DFT results

| Formula | Space group | Case | Method | Result |
|---|---|---|---|---|
| monoclinic TaNb3N4 | C2/m | 5 GPa | r²SCAN | lattice constant a 10.27 Å; b 3.082 Å; lattice constant c 5.445 Å; D_calc 10.07 g/cm^3; mean NN distance 2.143 Å; d_min(Nb–first shell) 2.188 Å |
| hexagonal Pd6AlBBi | P-6 | ε_[0001] = -3.6%, uniaxial | r²SCAN | average lateral strain 1.441 % |
| gamma-Si3N4 | Fd-3m | - | PET-MAD-S 1.6+D3(BJ) (machine-learned potential) | energy relative to the P63/m phase 128.9 meV per atom |
| orthorhombic Ge2CTe6 | C222 | - | LDA | theoretical band-gap energy 0.00 eV |
| orthorhombic WMoMnB2 | Cmmm | ε_biax = -0.75% in the (001) plane | PET-OMat-S (machine-learned potential) | cell volume per atom 10.5 Å3/atom |
| hexagonal TiTa8AlC6 | P-6m2 | - | MACE-MPA-0 (machine-learned potential) | G_Hill 114.4 GPa; E_Hill 300.1 GPa; elastic tensor component C11 464.9 GPa; elastic tensor component C12 192.9 GPa; elastic tensor component C13 171.7 GPa; elastic tensor component C33 400.0 GPa |
| In2SSe2 | P-3m1 | +1% biaxial strain in the (0001) plane | PET-OMat-S+D3(BJ) (machine-learned potential) | cell volume per atom 24.7 Å3/atom |
| cubic Mn2Ru2O7 | Fd-3m | - | r²SCAN | highest spin magnetic moment among all atomic sites 4.450 μB |